compound; space group; functional; remark; net magnetization [μ_B/atom]
HfV2Se6; C2/m; optPBE-vdW; -; 0.24
rhombohedral Mn₃O₆W; R3̄; LDA+SOC; not the ground state; 1.50